First-principles data

Compound, Space group, System, Theory, Remark, Result
InAuO, Cmme, -, PBE+D3, doubtful: it relaxed to a cell whose proportions differ from the given one's by over 8%, density of states within about 0.4 eV of the Fermi level 0.121 states/eV per atom
InAgS, "Cmme, no. 67", -, DFT-LDA, doubtful, density of states within about 0.4 eV of the Fermi level 0.215 states/eV per atom
CuHgS₂, "P-6m2, no. 187", -, DFT-LDA, -, density of states within about 0.4 eV of the Fermi level 0.285 states/eV per atom
CuRh₂N₂Cl₂, "R3m, no. 160", +2.25% biaxial strain parallel to (11-20), DFT (PBEsol), -, "density of states within about 0.4 eV of the Fermi level 0.454 states/eV per atom; energy relative to the unstrained cell 8.357 meV/atom; mean in-plane stress, positive in tension 4.275 GPa"
HfMo2TiO8, P2/m, "+1.5% uniaxial strain along [001], other dimensions held", DFT (r2SCAN), -, "density of states within about 0.4 eV of the Fermi level 0.311 states/eV per atom; spin polarisation near the Fermi level 99.42 %; largest spin moment on one atom 1.066 μB; energy relative to the unstrained cell 2.339 meV/atom; uniaxial stress, positive in tension 4.320 GPa"
Fe₄TeSeO₁₂, "Cmmm, no. 65", -, RPBE, -, density of states within about 0.4 eV of the Fermi level 0.438 states/eV per atom; spin polarisation near the Fermi level -47.05 %; largest spin moment on one atom 1.136 μB
LaSb, "I4/mmm, no. 139", at the lattice parameters of NdSb, DFT (PBEsol), -, density of states within about 0.4 eV of the Fermi level 0.215 states/eV per atom
WHf₃Te₈, "Imm2, no. 44", -, rev-vdW-DF2, -, density of states within about 0.4 eV of the Fermi level 0.573 states/eV per atom
ordered Ta₁.₆Nb₀.₄C, "C2/m, no. 12", -, DFT (PBE), "doubtful: the average over energy may be far from the value at the Fermi level itself, and can even change the other way", density of states within about 0.4 eV of the Fermi level 0.314 states/eV per atom
W₂MoReS₈, "Cm, no. 8", "+2% biaxial strain in (100), no Poisson relaxation", GFN1-xTB (tight binding), -, density of states within about 0.4 eV of the Fermi level 0.219 states/eV per atom
ordered W₀.₅Mo₀.₅N, "P3m1, no. 156", "+3% biaxial strain in (0001), no Poisson relaxation", DFT (PBEsol), -, "density of states within about 0.4 eV of the Fermi level 0.416 states/eV per atom; energy relative to the unstrained cell 45.92 meV/atom; mean in-plane stress, positive in tension 23.09 GPa"
SnGe₂Sb₂Te₆, "R3m, no. 160", -, MS2, "doubtful: the average over energy may be far from the value at the Fermi level itself, and can even change the other way", density of states within about 0.4 eV of the Fermi level 0.235 states/eV per atom
TiCo₆Pb₃Si₃, "P3m1, no. 156", -, AM05, -, density of states within about 0.4 eV of the Fermi level 1.021 states/eV per atom
MnFeNi₂, "P4/mmm, no. 123", -2% biaxial strain parallel to (001), DFT (PBE), -, density of states within about 0.4 eV of the Fermi level 0.887 states/eV per atom; largest spin moment on one atom 3.075 μB
Cd₂ZnO₃, "C2/m, no. 12", at the lattice parameters of Sn₂ZnO₃, DFT (r2SCAN), -, density of states within about 0.4 eV of the Fermi level 0.309 states/eV per atom
NbWMo₂Ge₈, "Pmmm, no. 47", +2% [100] uniaxial strain, DFT (r2SCAN), -, density of states within about 0.4 eV of the Fermi level 0.258 states/eV per atom